{"compound": "Sn-doped (11-24)[1-100] symmetric tilt grain boundary in hcp Ru", "system": "with 1.55 solute atoms per square nanometre", "method": "r2SCAN meta-GGA", "remark": "this method missed its lab check", "segregation energy from its most stable site in bulk Ru (negative if bound) (most stable site) [eV]": -1.13}